## WC-type tantalum(IV) carbide (space group P-6m2)
HSE06 hybrid DFT results
theoretical band gap: 0.00 eV